According to MACE-MPA-0 (machine-learned potential), Mo3TaS8 [P-6m2] (remark: doubtful: it includes the strain energy of another functional's geometry) has a formation energy of -0.88 eV atom⁻¹.